Simulation summary

Compound & Space group & Functional & Formation energy per atom [eV per atom] \\
\hline
monoclinic Ca$_2$CuGe$_2$ & C2/m, no. 12 & r2SCAN meta-GGA & -0.61 \\